Calculated properties

According to DFT-r2SCAN, ordered PbGe0.5Si3.5 in Imm2, orthorhombic has a crystal density of 4.792 g/cm3, a mean nearest-neighbour distance of 2.441 angstrom, an a-axis length of 4.031 angstrom, a cell parameter along the b axis of 4.046 angstrom, a length of lattice vector c of 29.05 angstrom and an average of the 4 shortest interatomic distances from the Pb site of 2.625 angstrom. At the DFT-PBEsol level, Lu2SnSe (lutetium tin selenide) in R-3m, rhombohedral shows a crystal density of 9.319 g/cm3, a mean nearest-neighbour distance of 2.881 angstrom, an a-axis length of 4.062 angstrom, a length of lattice vector c of 20.49 angstrom and an average of the 6 shortest interatomic distances from the Lu site of 2.901 angstrom. According to DFT-r2SCAN, In2BAlSb2P2 in P1, triclinic has a crystal density of 4.966 g/cm3, a mean nearest-neighbour distance of 2.276 angstrom, an a-axis length of 5.825 angstrom, a cell parameter along the b axis of 5.846 angstrom, a length of lattice vector c of 6.880 angstrom and an average of the 4 shortest interatomic distances from the B site of 2.165 angstrom. At the DFT-PBEsol level, Pd5Co in P4/mmm (remark: not the ground state) shows a crystal density of 11.72 g/cm3, a mean nearest-neighbour distance of 2.639 angstrom, an a-axis length of 2.700 angstrom, a length of lattice vector c of 11.48 angstrom and an average of the 12 shortest interatomic distances from the Pd site of 2.720 angstrom.